Calculated properties

Calculations on Mo diffusion along the Σ11 (113)[1-10] symmetric tilt grain boundary in fcc Rh with r2SCAN meta-GGA (remark: this method missed its lab check) yield an Em of the substitutional Mo–Rh vacancy pair along [1-10] of 1.02 eV and an Em of the substitutional Mo–Rh vacancy pair along [33-2] of 1.96 eV.